First-principles data

PBE gives tetragonal Al6La (P4/nbm, tetragonal) a density of electronic states g(E) within roughly 0.4 eV on either side of the Fermi level of 0.268 states/eV per atom.
r2SCAN+D3(BJ) gives an isolated sheet of monoclinic ZrHf4Se10 (C2/m, monoclinic) (2-layer stack) a hole effective mass (harmonic mean over directions) of 0.200 m_0.
PW91 gives a film, in (111) orientation, of Mo (~13 Å thick, outermost Mo replaced by In) a vacuum work function of 4.41 eV.
r2SCAN predicts that an isolated sheet of Ga6Te3Se2S (remark: doubtful: the cell and its end members may not have kept one structure) has an E_mix (reference: Ga2TeSe and Ga2TeS sheets of the same type) of -1.877 meV atom⁻¹.
PBE+D3(BJ) gives a sheet of TiBr3 (P-1) (1 layer) (remark: doubtful) a density of electronic states g(E) within roughly 0.2 eV on either side of the Fermi level of 0.426 states/eV per atom and a spin polarization ratio near the Fermi energy of 99.95 %.
LDA+U gives a sheet of VCrO2Cl2 (Pmm2) (3 layers) a total magnetic moment per atom of 0.83 μB per atom.
HSE03 gives orthorhombic VWNb2O8 (Cmm2, orthorhombic) (remark: not the ground state) a calculated band gap of 0.00 eV.
PBE+D3(BJ) gives a neutral Se-on-S antisite in In2Ga2SSe3 (P3m1) (under +1% of biaxial strain in the (0001) plane (on the ordered crystal's own axes), 32-atom cell, from the pure elements) a defect formation energy of 0.14 eV.
LDA predicts that a neutral N vacancy (site 1 of 8) in GeSi2N4 (Pm) (28-atom cell) has an average nearest-neighbor outward relaxation at the defect site of -0.109 angstrom and a maximum atomic displacement in the host lattice of 0.429 angstrom.
PET-MAD-S 1.6+D3(BJ) (machine-learned potential) gives a sheet of MoSTe (Cm) (1 layer) a cleaving energy of 0.41 J m-2.
PBEsol predicts that tetragonal CuBaTeF (100) (P4/nmm, tetragonal) (8.6 Å thick) has an ionization potential (IP) of 3.17 eV.
PBEsol predicts that Si-site Ga (GaSi) (site 2 of 4) in trigonal NbSiC2 (P3m1, trigonal) (with 8.33% gallium) (remark: doubtful: the average over energy may be far from the value at the Fermi level itself, and can even change the other way) has a density of electronic states g(E) within roughly 0.4 eV on either side of the Fermi level of 0.214 states/eV per atom.